Simulation summary

Calculations on the (001) HfPtGe surface (space group #62) (slab thickness = 19.1 Å) with mBEEF (remark: doubtful: it includes the strain energy of another functional's geometry) yield a surface energy of 2.17 J/m². With r2SCAN, we obtain for the (11-20) TaFeB4 surface (space group #191) (slab thickness = 6.2 Å) (remark: doubtful: the cells may be in different spin or electronic states, so their differences needn't come from the stated change) a surface energy of 2.43 J/m². With r2SCAN, we obtain for the (100) surface of FeB (space group Cmcm) (4.2 Å film) (remark: doubtful: it includes the strain energy of another functional's geometry) a surface energy of 3.21 J/m². With MACE-MPA-0+D3(BJ) (machine-learned potential), we obtain for the (10-11) SrOs2O6 surface (space group #162) (slab thickness = 6.8 Å) a surface energy of 1.03 J/m². Calculations on the (10-10) surface of PdF3 (space group P321) (10.9 Å film) with PET-MAD-S 1.6 (machine-learned potential) yield a surface energy of 0.34 J/m². With PET-OMat-S (machine-learned potential), we obtain for the (100) surface of LaVO3 (lanthanum vanadite) (space group #62) (slab thickness = 5.5 Å) (remark: not the ground state) a surface energy of 1.06 J/m². Calculations on the (100) surface of TiPdAu2 (space group Pmmn) (4.7 Å film) with WC (remark: doubtful: it includes the strain energy of another functional's geometry) yield a surface energy of 1.61 J/m². Calculations on the (001) MgZrSb surface (space group #129) (slab thickness = 14.7 Å) with r2SCAN yield a surface energy of 0.63 J/m². Calculations on the (11-20) Mo2CoNiSi2 surface (space group #160) (slab thickness = 3.9 Å) with r2SCAN yield a surface energy of 2.05 J/m². Calculations on the (001) CaGa2Sn surface (space group #62) (slab thickness = 11.3 Å) with PET-OMAD-S (machine-learned potential) yield a surface energy of 0.48 J/m². Calculations on the (10-11) surface of ScAl2Si2 (space group P-3m1) (9.3 Å film) with HSE06 (remark: doubtful: it includes the strain energy of another functional's geometry) yield a surface energy of 0.90 J/m². Calculations on the (010) TlNi3O6 surface (space group #12) (slab thickness = 12.7 Å) with HSE06 (remark: doubtful: it includes the strain energy of another functional's geometry) yield a surface energy of 0.24 J/m².